DFT results

Task: estimate the r2SCAN result for MgIrIn in Fddd.
Answer: D(EF) with spin-orbit interaction 0.37 per eV per atom